DFT results

Within DFT (LDA), a 2D form of GeBi₂S₄ in R3̄m (2 layers) (remark: doubtful) is found to have a directional harmonic mean hole mass ⟨1/mh*⟩⁻¹ of 1.254 m_0.
pyrite-type SnO₂ in Pa3̄ was studied in hybrid DFT (HSE06) (remark: doubtful), where its extinction coefficient k at 589 nm equals 0.000.
Within DFT (r2SCAN), a RuRhAlSi(110) slab in F4̄3m (10.4 Å film) is found to have a calculated electronic band gap of 0.0 eV.
Within DFT (r2SCAN), an AuO(001) slab in C2/c (7.7 Å film) is found to have a work function φ of 5.9 eV.
A substitutional selenium impurity at the tellurium site (next to 3 Ge and 3 Sc) in a sheet of ScGeTe₃ (1 in 12) was studied in r2SCAN+SOC, where its DOS near EF (about ±0.4 eV) equals 0.400 states/eV per atom.
Within DFT (LDA), a TiCoNiZn(110) slab in F4̄3m (8.1 Å film) (remark: doubtful: it includes the strain energy of another functional's geometry) is found to have a surface energy per unit area of 2.2 J m⁻².
Within DFT-PBEsol, an Ir₂Rh₇(112̄0) slab in P3̄1m (9.3 Å film) is found to have a surface energy per unit area of 2.9 J m⁻².
The (100) surface of MnCo3 in I4/mmm (6.9 Å film) was studied in DFT (r2SCAN), where its calculated electronic band gap equals 0.0 eV.
A substitutional copper impurity at the ruthenium site (site 2 of 5) in Ru₅Ni₃ in P3m1 (5% Cu) was studied in AM05 (remark: doubtful), where its total spin magnetic moment of the cell equals 0.790 μB.
Y₂CBrCl in P1 was studied in PET-MAD-S 1.6+D3(BJ) (machine-learned potential), where its ΔHf equals -1.8 eV atom⁻¹.
Within DFT (r2SCAN), neutral phosphorus on the aluminum site (site 2 of 3) in In₃Al₃PAs₅ in R3 (24-atom cell, from the pure elements) is found to have a ΔEf of 3.0 eV.
CoAgAl2 in P-3m1 was studied in PBEsol+DMFT, where its largest paramagnetic-state d-shell local moment at long times equals 0.363 μB and its max. d-shell μ_inst equals 1.386 μB.